{"compound": "orthorhombic W3MoSi8", "space_group": "Cmmm", "method": "DFT (PBEsol)", "theoretical energy band gap [eV]": 0.00}
{"compound": "tetragonal scheelite BiVO4(001) surface", "system": "11.6 Å film", "method": "DFT (PBE)", "theoretical energy band gap [eV]": 2.10}
{"compound": "Ag3NbO4", "space_group": "C2/c", "method": "PW91", "theoretical energy band gap [eV]": 1.00}
{"compound": "orthorhombic Sr2PdO3(001) surface", "space_group": "Immm", "system": "6.4 Å film", "method": "HSE06@PBE", "theoretical energy band gap [eV]": 2.04}
{"compound": "monoclinic CoNi4Si10(100) surface", "space_group": "C2/m", "system": "11.0 Å film", "method": "vdW-DF2", "theoretical energy band gap [eV]": 0.00}
{"compound": "matlockite-type PrOCl", "method": "DFT (PBE)", "theoretical energy band gap [eV]": 0.00}
{"compound": "monoclinic Bi2InSbTe3Se3", "space_group": "Cm", "method": "PBE+D3(BJ)", "theoretical energy band gap [eV]": 0.15}
{"compound": "trigonal Al3PAs2(11-20) surface", "space_group": "P3m1", "system": "9.9 Å film", "method": "DFT (PBE)", "theoretical energy band gap [eV]": 0.87}
{"compound": "Sb2Te3", "system": "free-standing 2D crystal", "method": "r2SCAN+rVV10", "theoretical energy band gap [eV]": 0.91}
{"compound": "sinoite (Si2N2O)", "method": "HSE06@PBE", "theoretical energy band gap [eV]": 6.39}
{"compound": "hexagonal Zr12Co2AlInSb2", "space_group": "P-6", "method": "DFT (PBEsol)", "theoretical energy band gap [eV]": 0.00}
{"compound": "tetragonal RuCuAl4(100) surface", "space_group": "P4/nmm", "system": "8.3 Å film", "method": "WC", "theoretical energy band gap [eV]": 0.00}